{"compound": "hydroxylated β-Ga2O3(010), with 5.8 terminal OH and 5.8 bridging OH per nm²", "system": "Ga atom (in C2H5Ga; bonded to C, and to 4 O of the surface) of the adsorbed product of the step O-H* + O-GaEt2* → (O)2GaEt* + C2H6 (earlier: GaEt3 binds at O-H and loses Et as C2H6), coverage 0.73 per nm²", "method": "r2SCAN ΔSCF on r2SCAN+rVV10 geometries", "remark": "its lab check passed, but had no case like this; the product may have lower forms", "gallium 2p3/2 core-electron binding energy shift (ΔCEBE) from the same level in the substrate [eV]": -0.42, "Ga 2p3/2 CLS in the initial-state approximation, relative to the substrate peak [eV]": -0.44, "Ga 2p3/2 core-level shift from the substrate line (final-state part only) [eV]": 0.02}